We ran BEEF-vdW on SnHfGe₂O₈ (space group I4̄) and found that its conduction-band effective mass is 0.27 m₀.
We ran r²SCAN on ordered Cd₀.₆Hg₀.₄Te (space group R3m) (remark: doubtful: the gap is so narrow that the bands may be inverted) and found that its conduction-band effective mass is 0.03 m₀.
We ran PBEsol+D3(BJ) on InAl₃Ba₂O₈ (space group P3) and found that its conduction-band effective mass is 0.47 m₀.
We ran PBEsol on HgCu₂Cl₃I (space group P1) and found that its conduction-band effective mass is 0.22 m₀.